{"compound": "PtCu", "space_group": "C2, #5", "system": "-3.6% isotropic strain within the (100) plane", "method": "PET-OMat-S (machine-learned potential)", "V/N [Å^3/atom]": 13}
{"compound": "C14H8S2", "space_group": "P21/c, #14", "system": "P = 8 GPa", "method": "HSE06+D3", "calculated minimum vertical band gap [eV]": 2.619, "directional harmonic mean hole mass ⟨1/mh*⟩⁻¹ [m_0]": 1.189}
{"compound": "Pt3Ag7", "space_group": "Amm2", "method": "MACE-MPA-0 (machine-learned potential)", "lowest zone-centre optic mode frequency (negative when imaginary) [cm-1]": 60.33}
{"compound": "stibivanite-2M (Sb2VO5)", "system": "FM", "method": "HSEsol", "magnetization M [Bohr magnetons per atom]": 0.1}
{"compound": "C2H5Cl", "space_group": "P21/c", "system": "at 2 GPa", "method": "HSE06+D3(BJ)", "calculated minimum vertical band gap [eV]": 7.265}
{"compound": "Ir7Al3", "space_group": "C2/m, #12", "method": "MACE-MPA-0 (machine-learned potential)", "remark": "without LO-TO splitting", "highest phonon wavenumber at q = 0 (without LO–TO splitting) [cm-1]": 342}
{"compound": "MnFe4Ni15", "space_group": "P4/mmm, #123", "method": "MEAM (force field)", "V/N [Å^3/atom]": 11}
{"compound": "BSe", "space_group": "R-3m", "system": "at 4 GPa", "method": "PET-OMAD-S+D3(BJ) (machine-learned potential)", "V/N [Å^3/atom]": 14}